## non-crystalline Ga-Zn oxide of metal composition Ga:Zn = 2:1, Ga atom (bonded to 4 O; to 5 O without the defect; 3.90 Å from the defect) at interstitial H (charge -1; as H on metal; nearest metals Ga at 1.6 Å, Zn at 2.1 Å, Ga at 2.3 Å, Ga at 2.9 Å and Ga at 3.1 Å)
HSE06 on r²SCAN geometries results
remark: such values missed their lab check; a learned potential made the glass; usually not the lowest form at this charge; includes a lasting rearrangement of the glass
C_Q(⁷¹Ga): 10.5 MHz

## non-crystalline Ga-Zn oxide of metal composition Ga:Zn = 1:2, Ga atom (bonded to 4 O; 3.60 Å from the defect) (the lower in coupling of 2 such) at an O vacancy holding one H (charge +1; as H on metal; the missing O was bonded to 1 Ga and 3 Zn; nearest metals Ga at 1.8 Å, Zn at 2.3 Å, Zn at 2.4 Å, Zn at 2.5 Å and Zn at 3.6 Å)
r2SCAN meta-GGA results
remark: such values missed their lab check; a learned potential made the glass; the sign means little, as η is near 1
C_Q(⁷¹Ga): 9.6 MHz
quadrupole asymmetry parameter η: 0.99

## amorphous In-Ga-Zn oxide (In:Ga:Zn = 1:3:6), Ga atom (bonded to 4 O; 3.35 Å from the defect) at an O vacancy (charge 0; the missing O was bonded to 2 Ga and 1 Zn; nearest metals Ga at 1.5 Å, Ga at 1.6 Å, Zn at 2.4 Å, Ga at 3.3 Å and Zn at 3.5 Å)
LAK on r²SCAN geometries results
remark: such values missed their lab check; a learned potential made the glass
C_Q(⁷¹Ga): 11.2 MHz

## non-crystalline In-Ga oxide of metal composition In:Ga = 1:2, Ga atom (bonded to 5 O; 3.50 Å from the defect) at interstitial H (charge -1; as H on metal; nearest metals Ga at 1.7 Å, In at 1.9 Å, In at 2.4 Å, Ga at 2.9 Å and Ga at 3.4 Å)
r2SCAN meta-GGA results
remark: such values missed their lab check; a learned potential made the glass; usually not the lowest form at this charge
C_Q(⁷¹Ga): 13.2 MHz
quadrupole asymmetry parameter η: 0.82

## non-crystalline Ga-Zn oxide of metal composition Ga:Zn = 1:1, Ga atom (bonded to 4 O at 1.80 to 1.88 Å) (the lower in coupling of 2 such), no defects, quench #6
LAK on r²SCAN geometries results
remark: such values missed their lab check; a learned potential made the glass
C_Q(⁷¹Ga): -14.6 MHz

## a-In–Ga–Zn–O with cation ratio In:Ga:Zn = 3:1:2, Ga atom (bonded to 4 O; 3.51 Å from the defect) at an O vacancy (charge +2; the missing O was bonded to 4 In; nearest metals In at 2.3 Å, In at 2.4 Å, In at 2.5 Å, In at 2.6 Å and Ga at 3.5 Å)
HSE06 on r²SCAN geometries results
remark: such values missed their lab check; a learned potential made the glass; the sign means little, as η is near 1
C_Q(⁷¹Ga): -15.7 MHz

## non-crystalline Ga-Zn oxide of metal composition Ga:Zn = 5:1, Ga atom (bonded to 4 O; 3.59 Å from the defect) at interstitial H (charge -1; as H on metal; nearest metals Zn at 1.7 Å, Ga at 1.7 Å, Zn at 2.5 Å, Ga at 2.9 Å and Ga at 3.1 Å)
r2SCAN meta-GGA results
remark: such values missed their lab check; a learned potential made the glass; usually not the lowest form at this charge
C_Q(⁷¹Ga): 19.6 MHz
quadrupole asymmetry parameter η: 0.63

## a-In–Ga–Zn–O with cation ratio In:Ga:Zn = 2:3:1, Ga atom (bonded to 4 O at 1.81 to 1.89 Å), no defects, quench #3
LAK on r²SCAN geometries results
remark: such values missed their lab check; a learned potential made the glass
C_Q(⁷¹Ga): -16.2 MHz

## amorphous In-Ga-Zn oxide (In:Ga:Zn = 1:3:2), Ga atom (bonded to 4 O; 3.52 Å from the defect) at an O vacancy with one H 3.6 Å away (charge -1; as H on metal; the missing O was bonded to 1 Ga and 3 Zn; the metals nearest to the vacant site are Zn at 1.2 Å, Ga at 1.6 Å, Zn at 2.4 Å, Ga at 3.0 Å and Ga at 3.5 Å)
r2SCAN meta-GGA results
remark: such values missed their lab check; a learned potential made the glass; metals trap two of the electrons, and in HSE06 such forms are almost never as stable as charge +1
C_Q(⁷¹Ga): 20.4 MHz
quadrupole asymmetry parameter η: 0.55

## amorphous InGaZnO4 of low density (5.24 g/cm³), Ga atom (with a share of the trapped electrons; neighbours O at 1.86, 1.89 and 1.95 Å; nearest metal Ga at 2.58 Å; 1.44 Å from the defect) at an O vacancy with one H 2.1 Å away (charge -1; as H on metal; the missing O was bonded to 2 Ga and 1 Zn; the metals nearest to the vacant site are Ga at 1.4 Å, Ga at 1.4 Å, Zn at 1.9 Å, Ga at 3.8 Å and In at 3.8 Å)
HSE06 on r²SCAN geometries results
remark: such values missed their lab check; a learned potential made the glass; metals trap two of the electrons, and in HSE06 such forms are almost never as stable as charge +1
C_Q(⁷¹Ga): -17.6 MHz
quadrupole asymmetry parameter η: 0.59

## non-crystalline In-Ga oxide of metal composition In:Ga = 1:1, Ga atom (bonded to 5 O at 1.82 to 2.10 Å), no defects, quench #6
LAK on r²SCAN geometries results
remark: such values missed their lab check; a learned potential made the glass
C_Q(⁷¹Ga): -16.7 MHz

## amorphous In-Ga-Zn oxide (In:Ga:Zn = 1:4:1), Ga atom (bonded to 4 O; 3.55 Å from the defect) at an O vacancy holding two H (charge +2; as one H on metal and a hydroxyl; the missing O was bonded to 1 In, 1 Ga and 2 Zn; nearest metals Zn at 1.9 Å, Zn at 2.0 Å, Ga at 2.2 Å, In at 2.4 Å and Ga at 3.5 Å)
LAK on r²SCAN geometries results
remark: such values missed their lab check; a learned potential made the glass; the structure isn't a minimum in HSE06
C_Q(⁷¹Ga): 24.3 MHz